Compound & Symmetry & System & Method & Result & experiment \\
\hline
CrF$_{2}$ & P2$_{1}$/c, #14 & - & r2SCAN+U+rVV10 & crystallographic density D$_{x}$ 3.88 g cm⁻³ & density = 3.79 g/cm³ (298 K) \\
CuCr$_{2}$B$_{2}$O$_{10}$ & C2, #5 & - & DFT-PBE & crystallographic density D$_{x}$ 2.68 g cm⁻³; cohesive energy (E$_{coh}$) 5.45 eV atom⁻¹ & - \\
SbAs7 & P1 & - & r2SCAN+rVV10 & signed distance to the hull of all other phases (positive above) 47 meV per atom & - \\
NaAgCu$_{2}$Se$_{2}$ & P4/nmm, #129 & - & DFT-HSE06 & calculated band gap 0.06 eV & - \\
LiOsWO6 & R3 & - & DFT-r2SCAN & crystallographic density D$_{x}$ 7.91 g cm⁻³; signed distance to the hull of all other phases (positive above) 38 meV per atom; cohesive energy (E$_{coh}$) 5.69 eV atom⁻¹; D(E$_{F}$) 0.15 per eV per atom & - \\
KVOF$_{3}$ & Cm, #8 & element: V & PBEsol+U+V & mean linear-response U 5.63 eV; linear-response inter-site V averaged over the ligands 1.37 eV; PBEsol+U+V d-orbital weight at the VBM 63 % & - \\
Na$_{6}$BiH$_{2}$Br & P4/mmm, #123 & - & r2SCAN+rVV10 & crystallographic density D$_{x}$ 3.23 g cm⁻³; signed distance to the hull of all other phases (positive above) 68 meV per atom; cohesive energy (E$_{coh}$) 2.16 eV atom⁻¹ & - \\
RbOH & Cmc2$_{1}$, #36 & - & DFT-r2SCAN & volume per atom 15.7 A^3/atom & - \\
PbMgCdO$_{4}$ & Cmc2$_{1}$, #36 & - & DFT-r2SCAN & crystallographic density D$_{x}$ 7.98 g cm⁻³; signed distance to the hull of all other phases (positive above) 60 meV per atom; cohesive energy (E$_{coh}$) 4.02 eV atom⁻¹ & - \\
Ca$_{2}$PbO$_{4}$ & Pbam, #55 & - & DFT-PBE & magnetic moment per atom 0.00 μB/atom & - \\
Ag$_{2}$AuIn$_{6}$ & I4/mmm, #139 & - & DFT-PBEsol & crystallographic density D$_{x}$ 8.66 g cm⁻³; D(E$_{F}$) 0.35 per eV per atom & - \\
HfGeTe & P4/nmm, #129 & - & r2SCAN+rVV10 & ΔE$_{f}$ -0.77 eV atom⁻¹ & - \\